When ZrMoO5 [Pmn21, No. 31] is calculated with DFT-PBEsol (remark: doubtful), the reciprocal of the direction-averaged inverse hole effective mass is 3.102 m_e.
We ran GLLB-SC on CdSnO3 [Pnma] and found that its reciprocal of the direction-averaged inverse hole effective mass is 2.045 m_e.
When SiC (4H, P63mc) is measured, the hole mass is 1 m_e (300 K). When 2H-silicon carbide is calculated with revTPSS, the reciprocal of the direction-averaged inverse hole effective mass is 0.712 m_e.
When H12CuSnN2O6 [P-1, No. 2] ((100) biaxial strain, ε = -1.5%) is calculated with rev-vdW-DF2 (remark: doubtful), the reciprocal of the direction-averaged inverse hole effective mass is 2.921 m_e.
When Sn2ScTaO6 [Fm-3m, No. 225] (at a pressure of 20 GPa) is calculated with DFT-PBEsol, the reciprocal of the direction-averaged inverse hole effective mass is 0.324 m_e.
When Ruddlesden-Popper strontium orthostannate [I4/mmm, No. 139] ((001) biaxial strain, ε = +1%) is calculated with PBEsol+D3, the reciprocal of the direction-averaged inverse hole effective mass is 1.317 m_e.
When ScIn2GaO6 [R3] is calculated with DFT (LDA) (remark: doubtful), the reciprocal of the direction-averaged inverse hole effective mass is 1.681 m_e.
We ran DFT-PBEsol on Rb4GaVF12 [P-3m1] (+1.5% uniaxial strain along [0001]) (remark: doubtful) and found that its reciprocal of the direction-averaged inverse hole effective mass is 6.285 m_e.
We ran DFT-PBE on ordered PbHf0.5Ti0.5O3 [Pmm2, No. 25] ((100) biaxial strain, ε = +1.2%) (remark: doubtful) and found that its reciprocal of the direction-averaged inverse hole effective mass is 0.592 m_e.
We ran mBJ on Lu8O8STe3 [P4/mmm, No. 123] and found that its reciprocal of the direction-averaged inverse hole effective mass is 0.467 m_e.
We ran DFT-PBEsol on ordered HfGe0.5Si0.5O4 [I-4, No. 82] (remark: doubtful) and found that its reciprocal of the direction-averaged inverse hole effective mass is 1.421 m_e.
When RbTlBi2O4 [C2] (-1% uniaxial strain along [100]) is calculated with DFT-PBE (remark: doubtful), the reciprocal of the direction-averaged inverse hole effective mass is 2.050 m_e.